First-principles data

| compound | symmetry | system | theory | remark | result |
|---|---|---|---|---|---|
| CdZnO2 (010) | Pna21, No. 33 | t_film = 3.4 Å | HSE06 hybrid DFT | - | E_vac − E_CBM 3.82 eV |
| YCuSi | P63/mmc, No. 194 | - | r2SCAN meta-GGA | - | DOS near EF (about ±0.4 eV) 0.415 states/eV per atom |
| Cu3P2O8 | R3, No. 146 | silicon-on-phosphorus substitution (site 2 of 2), on 1 of 4 sublattice sites | HSE06 hybrid DFT | not the ground state | theoretical gap between the highest occupied and lowest unoccupied levels 0.417 eV; total magnetization of the cell 5 μ_B; maximum atom-resolved spin moment 0.778 μ_B |
| CsMgBi | P4/nmm | (100) surface, 5.0 Å film | HSE06 hybrid DFT | - | ionisation energy 2.80 eV |
| Au2SnBi (100) | Pmmn, No. 59 | t_film = 4.4 Å | vdW-DF3-opt1 | doubtful: it includes the strain energy of another functional's geometry | E_surf 0.69 J/m^2 |
| AuSn3 | C2, No. 5 | - | optPBE-vdW | - | DOS near EF (about ±0.4 eV) 0.452 states/eV per atom |
| Ag7In3 | C2/m | (100) surface, 7.3 Å film | r2SCAN meta-GGA | - | DOS near EF (about ±0.2 eV) 0.454 states/eV per atom |
| RhIn4 | P4/mmm | (001) surface, 17.9 Å film | r2SCAN meta-GGA | - | DOS near EF (about ±0.2 eV) 0.458 states/eV per atom |